Computed values

Task: estimate the r2SCAN+rVV10//rev-vdW-DF2 result for the reaction CH3NH2* → CH2NH2* + H* on Al-terminated θ-CuAl2(001) (remark: not checked against measurements).
Answer: reaction energy with each species adsorbed separately 0.40 eV

Q: What does r2SCAN+rVV10//rev-vdW-DF2 give for the reaction Ru(Me-amd)* → Ru(CH3NC(CH3)NCH2)* + H* on Ru(10-11) (Me-amd: N,N'-dimethylacetamidinate) (remark: this method puts whole depositions too far uphill)?
A: The reaction energy with each species adsorbed separately is -0.34 eV.